According to SevenNet-0 (machine-learned potential), Sc8P3I3 in C2/m, no. 12 (-1.5% uniaxial strain along [001], other dimensions held) has an energy relative to the unstrained cell of 2.786 meV/atom and a uniaxial stress, positive in tension of -1.446 GPa. At the AM05 level, Al3P2As in Imm2, no. 44 (+2% uniaxial strain along [001]) shows an energy relative to the unstrained cell of 2.156 meV/atom and a uniaxial stress, positive in tension of 1.662 GPa. At the PBE level, Cd2InGaO5 in P63/mmc (+1.6% biaxial strain in the (10-10) plane) shows an energy relative to the unstrained cell of 3.390 meV/atom and a mean in-plane stress, positive in tension of 2.530 GPa. At the MACE-MPA-0+D3(BJ) (machine-learned potential) level, an ultrathin sheet of Ge2SiP3 (+1.5% biaxial strain in its plane) shows an energy relative to the unstrained cell of 4.454 meV/atom and a mean in-plane stress, positive in tension of 1.484 N/m. At the PET-OMat-S (machine-learned potential) level, GeSi3 in R3m, no. 160 (+3% biaxial strain in the (0001) plane, other dimensions held) shows an energy relative to the unstrained cell of 22.77 meV/atom and a mean in-plane stress, positive in tension of 5.439 GPa. At the EAM (force field) level, hcp Al in P63/mmc, no. 194 (+1% biaxial strain in the (0001) plane) shows an energy relative to the unstrained cell of 1.483 meV/atom and a mean in-plane stress, positive in tension of 1.363 GPa. According to PBEsol, HfZr2TiO8 in C222, no. 21 (-3% uniaxial strain along [100]) has an energy relative to the unstrained cell of 4.749 meV/atom and a uniaxial stress, positive in tension of -3.656 GPa. At the PBE level, In3GaAlSb5 in Cm, no. 8 (-1.5% biaxial strain in the (100) plane) shows an energy relative to the unstrained cell of 3.994 meV/atom and a mean in-plane stress, positive in tension of -1.261 GPa. According to rigid-ion Morse (force field), Sn3GeO8 in P2, no. 3 (+2% uniaxial strain along [010], other dimensions held) has an energy relative to the unstrained cell of 4.812 meV/atom and a uniaxial stress, positive in tension of 6.734 GPa. At the PET-OMat-S (machine-learned potential) level, Bi-IV in Cmce (+1% biaxial strain in the (001) plane, other dimensions held) shows an energy relative to the unstrained cell of 2.693 meV/atom and a mean in-plane stress, positive in tension of 0.710 GPa. At the PET-MAD-S 1.6 (machine-learned potential) level, 2H delafossite CuGaO2 (-1.5% biaxial strain in the (0001) plane) shows an energy relative to the unstrained cell of 4.813 meV/atom and a mean in-plane stress, positive in tension of -4.855 GPa. According to PET-MAD-S 1.6 (machine-learned potential), a sheet of LaTe3 (-0.5% biaxial strain in its plane) has an energy relative to the unstrained cell of 0.652 meV/atom and a mean in-plane stress, positive in tension of -0.863 N/m. According to PET-OMat-S (machine-learned potential), θ-Al2O3 in C2/m, no. 12 (-1.6% uniaxial strain along [010]) has an energy relative to the unstrained cell of 2.802 meV/atom and a uniaxial stress, positive in tension of -5.792 GPa. At the PET-OMat-S (machine-learned potential) level, Hf3Zr4N7 in C2/m, no. 12 (+3% biaxial strain in the (100) plane, other dimensions held) shows an energy relative to the unstrained cell of 35.11 meV/atom and a mean in-plane stress, positive in tension of 14.85 GPa. According to PBE+D3(BJ), BiSb3SeTe5 in R3m, no. 160 (-1.5% uniaxial strain along [1-100]) has an energy relative to the unstrained cell of 1.149 meV/atom and a uniaxial stress, positive in tension of -0.786 GPa. According to PET-OMAD-S (machine-learned potential), cubic SrTiO3 in Pm-3m (+0.8% biaxial strain in the (001) plane) has an energy relative to the unstrained cell of 1.685 meV/atom and a mean in-plane stress, positive in tension of 2.823 GPa.